Task: estimate the optB86b-vdW result for Sc4As3S (Cmmm, orthorhombic).
Answer: density of states within about 0.2 eV of the Fermi level 0.248 states/eV per atom

Task: estimate the TM result for NbTiMo2Si4 (Pm, monoclinic).
Answer: density of states within about 0.2 eV of the Fermi level 0.539 states/eV per atom

Q: What does r2SCAN+rVV10 give for ScZrRuCu (P4mm, tetragonal)?
A: The density of states within about 0.2 eV of the Fermi level is 0.686 states/eV per atom, the Drude plasma energy (mean over directions) is 4.845 eV, the Drude plasma energy (in the basal plane) is 4.646 eV, the Drude plasma energy (along c) is 5.220 eV, the resistivity times mean free path, ρλ (mean over directions) is 10.32 10⁻¹⁶ Ω m² and the resistivity times mean free path, ρλ (in the basal plane) is 10.97 10⁻¹⁶ Ω m².

Q: What does HSE06 give for EuMgZnAl (F-43m, cubic) (at a pressure of 1.5 GPa)?
A: The density of states within about 0.2 eV of the Fermi level is 0.300 states/eV per atom, the spin polarisation near the Fermi level is 14.45 % and the largest spin moment on one atom is 6.910 μB.

Task: estimate the HSE06 result for InZrCu4 (F-43m, cubic).
Answer: density of states within about 0.2 eV of the Fermi level 0.496 states/eV per atom

Task: estimate the WC result for Zr2TaC2 (C2/c).
Answer: density of states within about 0.2 eV of the Fermi level 0.401 states/eV per atom

Q: What does r²SCAN give for γ'-MoC (P63/mmc) (at 4 GPa)?
A: The density of states within about 0.2 eV of the Fermi level is 0.331 states/eV per atom.

Q: What does r²SCAN give for Ta2Ti2MoP5 (P-6m2, hexagonal)?
A: The density of states within about 0.2 eV of the Fermi level is 0.421 states/eV per atom, the spin polarisation near the Fermi level is -42.56 % and the largest spin moment on one atom is 0.488 μB.

Q: What does SCAN+rVV10 give for LaOsSi3 (I4mm, tetragonal) (-3% (001) biaxial strain, out-of-plane dimension fixed)?
A: The density of states within about 0.2 eV of the Fermi level is 0.342 states/eV per atom, the energy relative to the unstrained cell is 32.38 meV/atom and the mean in-plane stress, positive in tension is -10.21 GPa.

Q: What does PBEsol give for Hf2ZnCd (P4/mmm, tetragonal) (remark: doubtful: the average over energy may be far from the value at the Fermi level itself, and can even change the other way)?
A: The density of states within about 0.2 eV of the Fermi level is 0.833 states/eV per atom.

Task: estimate the LDA result for WC-type MoP.
Answer: density of states within about 0.2 eV of the Fermi level 0.379 states/eV per atom and mean Fermi velocity 6.379 10⁵ m/s

Task: estimate the LDA result for Ti2Si (P-62m).
Answer: density of states within about 0.2 eV of the Fermi level 0.605 states/eV per atom

Q: What does WC give for AuCu4Sn (F-43m, cubic)?
A: The density of states within about 0.2 eV of the Fermi level is 0.354 states/eV per atom.

Task: estimate the HSE06 result for In3TePS (P3m1, trigonal) (remark: doubtful).
Answer: density of states within about 0.2 eV of the Fermi level 0.228 states/eV per atom

Q: What does rMS-RPBEl give for Cu2Al3 (P-3m1)?
A: The density of states within about 0.2 eV of the Fermi level is 0.232 states/eV per atom.

Q: What does TM give for Y2SbTe (P4/mmm, tetragonal)?
A: The density of states within about 0.2 eV of the Fermi level is 0.371 states/eV per atom, the mean Fermi velocity is 7.285 10⁵ m/s, the Drude plasma energy (mean over directions) is 4.407 eV, the Drude plasma energy (in the basal plane) is 4.388 eV, the Drude plasma energy (along c) is 4.447 eV and the resistivity times mean free path, ρλ (mean over directions) is 19.58 10⁻¹⁶ Ω m².